We ran r2SCAN ΔSCF on r2SCAN+rVV10 geometries on a surface Mo atom (bonded to H and 10 Mo; level with the adsorbate-free surface's top heavy atom; one of 4 alike) beside the adsorbed product of the step H2 → H* + H* (H2 dissociates at a bond to H) on bare Mo(110) surface (adsorbed at an areal density of 0.89/nm²) (remark: the product may have lower forms) and found that its Mo 3d5/2 binding energy (referenced to the Fermi level, calibrated to one measured line) is 227.75 eV, its Mo 3d5/2 core-level shift with respect to the substrate line is -0.14 eV, its initial-state term of ΔEB(Mo 3d5/2) relative to the substrate line is 0.00 eV and its final-state contribution to the Mo 3d5/2 core-level shift relative to the substrate peak is -0.14 eV.